Simulation summary

- Ba2Rh2Zn (Immm): WC calculated E_gap 0.00 eV
- KBa₂SbO (No. 123): HSE06 calculated minimum direct band gap 0.869 eV